Crystal	Symmetry	Theory	Static dielectric constant ε$_0$
SiGeN$_2$O	P2$_1$	r²SCAN	6
GaAuS$_2$	R-3m	PBEsol	14